r2SCAN+rVV10 predicts that C17H12BrFN2O2 [P-1] has an effective mass of electrons at an angle of 19° to the crystallographic a axis of 2.2 mₑ and a conduction-band effective mass 20° off the ac-plane normal of 3.7 mₑ.
r2SCAN+rVV10 predicts that Tl3PmEr2Se6 [C2/m] has an electron mass parallel to the a-axis of 0.48 mₑ, a m_e*[010] of 0.59 mₑ and an electron effective mass perpendicular to the ab plane of 3.2 mₑ.
r2SCAN+rVV10 predicts that PdSe₂Cl₂ [C2/m] has an electron effective mass along c of 0.53 mₑ, a m_e*[010] of 2.6 mₑ and an effective electron mass along a* of 12 mₑ.
r2SCAN+rVV10 gives C₁₃H₈F₂N₄S [C2/c] an electron effective mass at 26° from [101] of 3.4 mₑ, a m_e*[010] of 3.5 mₑ and an electron effective mass at 14° from [10−1] of 9.7 mₑ.
r2SCAN+U+rVV10 gives WBrCl3 [P-1] a m_e*[010] of 1.3 mₑ and an effective mass of electrons at an angle of 20° to the crystallographic a axis of 46 mₑ.
r2SCAN meta-GGA gives EuB₂S₄ [P2₁/c] an electron effective mass at 2° from [101] of 1.3 mₑ, a conduction-band effective mass along the [10−1] axis of 1.5 mₑ and a m_e*[010] of 2.1 mₑ.
r2SCAN meta-GGA gives AuScOSe [P2221] an electron mass parallel to the a-axis of 1.2 mₑ, an electron effective mass along c of 1.2 mₑ and a m_e*[010] of 25 mₑ.
r2SCAN+rVV10 predicts that ordered Mg₀.₅Cd₀.₅Se [R3m] has an electron effective mass in the ab plane of 0.16 mₑ and an electron effective mass along c of 0.18 mₑ.
r2SCAN meta-GGA predicts that Sr2BiAuO6 [C2/m] has an effective mass of electrons at an angle of 11° to the crystallographic a axis of 1.4 mₑ, a m_e*[010] of 1.9 mₑ and an electron effective mass along a direction 11° from the reciprocal axis c* of 2.6 mₑ.
r2SCAN meta-GGA gives Pm₂P₃N₇ [C2/c] a m_e*[010] of 0.70 mₑ, an electron effective mass at 5° from [10−1] of 1.2 mₑ and an electron effective mass at 5° from [101] of 2.3 mₑ.
r2SCAN+rVV10 predicts that UHSe₂ [R3m] has an electron effective mass in the ab plane of 5.1 mₑ.
r2SCAN meta-GGA gives strontium yttrium tantalate [C2/m] a m_e*[010] of 0.50 mₑ, an effective mass m_n* for electrons 3° away from the c axis of 0.62 mₑ and an electron eff. mass (3° off the (100) normal) of 4.8 mₑ.
r2SCAN+rVV10 gives (H3O)2C2O2N8 [C2/m] an effective mass of electrons at an angle of 9° to the crystallographic a axis of 1.4 mₑ, an electron effective mass along a direction 9° from the reciprocal axis c* of 3.5 mₑ and a m_e*[010] of 4.0 mₑ.
r2SCAN+rVV10 predicts that SrPbTe₂ [R-3m] has an electron effective mass in the ab plane of 0.20 mₑ and an electron effective mass along c of 1.5 mₑ.
r2SCAN meta-GGA gives SrGdAgS₃ [C2/m] a m_e*[010] of 0.35 mₑ, an electron effective mass along c of 0.39 mₑ and an effective electron mass along a* of 1.2 mₑ.
r2SCAN+rVV10 predicts that SrPb₂SnCl₈ [Pmmm] has an electron effective mass along c of 0.36 mₑ, an electron mass parallel to the a-axis of 0.36 mₑ and a m_e*[010] of 0.97 mₑ.
r2SCAN meta-GGA predicts that K₂Li₂ThS₄ [C2/m] has an electron effective mass along c of 0.73 mₑ, a m_e*[010] of 0.76 mₑ and an effective electron mass along a* of 39 mₑ.
r2SCAN+rVV10 gives beta-zirconium nitride bromide an electron effective mass in the ab plane of 0.54 mₑ.
r2SCAN+rVV10 predicts that AgAmBr₆ [C2/m] has a conduction-band effective mass along the [101] axis of 5.4 mₑ and an electron effective mass at 3° from [10−1] of 8.7 mₑ.
r2SCAN+rVV10 gives Tl2(C2H2O4)(C2O4) [P21/c] an effective mass of electrons at an angle of 14° to the crystallographic a axis of 2.7 mₑ, an electron effective mass along a direction 14° from the reciprocal axis c* of 3.0 mₑ and a m_e*[010] of 3.7 mₑ.
r2SCAN+rVV10 gives Ba₂CaAs₂ [P2₁/c] an electron effective mass at 11° from [10−1] of 0.58 mₑ, a m_e*[010] of 2.2 mₑ and an electron effective mass at 22° from [101] of 2.5 mₑ.
r2SCAN meta-GGA gives Na₂B₂S₇ [C2/c] an electron eff. mass (12° off the (100) normal) of 0.36 mₑ, an effective mass m_n* for electrons 12° away from the c axis of 1.9 mₑ and a m_e*[010] of 7.0 mₑ.
r2SCAN+rVV10 gives AgNpCl₆ [C2/m] a conduction-band effective mass along the [10−1] axis of 1.7 mₑ, an electron effective mass at 2° from [101] of 2.1 mₑ and a m_e*[010] of 31 mₑ.
r2SCAN meta-GGA predicts that CsYSiO₄ [P2₁/m] has a m_e*[010] of 0.48 mₑ, an effective mass of electrons at an angle of 6° to the crystallographic a axis of 0.52 mₑ and an electron effective mass along a direction 6° from the reciprocal axis c* of 0.61 mₑ.
r2SCAN+rVV10 predicts that NbHSe2 [R3m] has an electron effective mass in the ab plane of 0.70 mₑ and an electron effective mass along c of 0.59 mₑ.
r2SCAN meta-GGA gives Ga₂Si₂O₇ [P2₁/c] an electron effective mass along a direction 9° from the reciprocal axis c* of 0.39 mₑ, a m_e*[010] of 0.40 mₑ and an effective mass of electrons at an angle of 9° to the crystallographic a axis of 0.45 mₑ.
r2SCAN+rVV10 gives Rb₆O₂Se [C2/m] an electron eff. mass (11° off the (100) normal) of 0.39 mₑ, a m_e*[010] of 0.41 mₑ and an effective mass m_n* for electrons 11° away from the c axis of 0.43 mₑ.
r2SCAN+rVV10 predicts that Cu₃(TeO₃)₂F₂ [C2/m] has an electron effective mass at 22° from [101] of 45 mₑ and an electron effective mass perpendicular to that direction of 13 mₑ.
r2SCAN+rVV10 predicts that Tl₅NbS₄Cl₂ [Amm2] has an electron effective mass along c of 0.97 mₑ, a m_e*[010] of 1.0 mₑ and an electron mass parallel to the a-axis of 15 mₑ.
r2SCAN+rVV10 predicts that Cs8P2S [Immm] has an electron effective mass along c of 0.36 mₑ, an electron mass parallel to the a-axis of 0.44 mₑ and a m_e*[010] of 0.46 mₑ.
r2SCAN+rVV10 predicts that Na3DyBr6 [R3] has an electron effective mass in the ab plane of 2.7 mₑ and an electron effective mass along c of 14 mₑ.
r2SCAN meta-GGA predicts that KZnBe₃F₉ [P-6c2] has an electron effective mass in the ab plane of 0.66 mₑ and an electron effective mass along c of 0.64 mₑ.